Q: What does rev-vdW-DF2 give for the dissociation of adsorbed IrH(PF3)4 into adsorbed Ir(PF3)4 and H on NH-precovered Ir(111) (5.6 NH per nm²) (A = 1.61 nm²) (remark: the layer has a lower arrangement that the search missed; the search may have missed a lower arrangement of the layer)?
A: The Ir-H distance in the transition state (breaking bond) is 2.02 Å, the magnitude of the transition state's imaginary frequency (rigid slab) is 788 cm-1, the net Bader charge on the adsorbate in the transition state is -0.41 e and the zero-point correction to the forward barrier is -0.12 eV.